GaAlNP in P3m1, under biaxial strain of +1% in the (0001) plane | r²SCAN | calculated E_g: 0.00 eV
beta1-PdZn | rVV10 | lowest optical phonon frequency at Γ (imaginary shown as negative): 161.0 cm^-1
Na2CaH2Cl2 in P4/mmm | r²SCAN+rVV10 | ΔH_f: -1.29 eV per atom
WTe2 (tungsten telluride), sheet, under an in-plane biaxial strain of +1.5% | SevenNet-0 (machine-learned potential) | energy relative to the unstrained structure: 5.329 meV atom⁻¹ | average in-plane stress σ_2D (+ tensile, − compressive): 1.505 N/m